formula & case & method & remark & carbon–oxygen bond length [Å] & carbon–cobalt bond length [Å] & shortest C–Ir bond length to the surface [Å] & max. C-Ir bond length (adsorbate-substrate) [Å] & vertical offset Δz from the highest non-H atom of the pre-adsorption surface [Å] \\
\hline
Ir(111), with a quarter layer of O in fcc hollows (2×2) & C atom (bonded to O and Co, and to 3 Ir of the surface) of intact adsorbed Co(CO)3(NO), coverage 0.98 per nm² & r²SCAN+rVV10 & partly dissociated, with a bond stretched by over 18%; at best metastable, as a reacted form is lower & 1.24 & 1.92 & 2.11 & 2.56 & 0.5 \\